Calculated properties

compound  symmetry  system  functional  remark  result
magnesium hafnate (MgHfO3)  R-3, No. 148  (0001) slab, slab: large  the study of adsorption in HSE06 (starting from r²SCAN's structures)  -  energy of fluorine adsorption with the Heyd–Scuseria–Ernzerhof (HSE06) functional 2.137 eV
Ti4SiC3  P63/mmc  no spin  r²SCAN  -  G-modulus 162 GPa; Young's modulus 384 GPa
lanthanum stannate (La2Sn2O7)  C2/m, No. 12  -  a learned potential, on slabs that it relaxed and DFT didn't  -  area-weighted surface energy of the Wulff shape (MLIP-relaxed slabs, no DFT relaxation) 1.11 J m⁻²; fractional contribution of the dominant facet family to the Wulff surface area, using MLFF-relaxed rather than DFT-relaxed slabs 23 %; flatness of the equilibrium crystal shape from slabs relaxed with a machine-learning potential rather than DFT 1.08; Wulff shape elongation (MLIP-relaxed slabs, no DFT relaxation) 1.04; sphericity Ψ of the Wulff construction from slabs optimized with a machine-learned interatomic potential and not with DFT 0.95
Sc2AlH2  I4/mmm, No. 139  -  r²SCAN  -  calculated density 2.98 g/cc; energy above the lowest-energy combination of other phases -4 meV per atom; cohesive energy of the solid 3.91 eV/atom; total DOS at the Fermi energy 0.28 per eV per atom
HfCoNi  Imma, No. 74  -  r²SCAN  -  G-modulus 82 GPa; Young's modulus 214 GPa
TmCuW2O8  P2/c  -  r²SCAN  -  calculated density 8.44 g/cc; energy above the lowest-energy combination of other phases 5 meV per atom
LiAgGa2S4  I-4  -  HSE06  -  average volume per atom 21 Å3/atom
Ta3Al2N  P4132  (110) surface  r²SCAN  -  work function φ 4.2 eV
TbBiO2Cl2  P4/nmm, No. 129  -  HSE06  4f levels left out  computed direct band gap 4.64 eV; computed Eg^SOC 3.51 eV
ScGa3N4  Cm, No. 8  -  HSE06  -  ΔHf -0.8 eV/atom
Y3InN  Pm-3m, No. 221  interstitial Si atom  r²SCAN  with the framework broken  binding energy for single-Si insertion -1.80 eV
Mn5Al  P-3m1, No. 164  elements: metals  r²SCAN  -  lowest antisite pair formation energy 0.14 eV
Cd4SeS3  Pmn21, No. 31  -  a calculation of effective masses (r²SCAN on HSE06+D3's structure, without spin-orbit coupling)  -  separation ΔE between the top valence band and the next lower band at the hole band edge 0.01 eV
Pb8Zr4Ti3SiO24  I4mm, No. 107  -  r²SCANh  -  average volume per atom 13 Å3/atom
Sr4PdZn3  Pmm2, No. 25  -  r²SCAN  -  ΔHf -0.3 eV/atom
chalcopyrite copper aluminum disulfide  -  -  r²SCAN  -  high-frequency dielectric constant ε∞ (r2SCAN) 5.91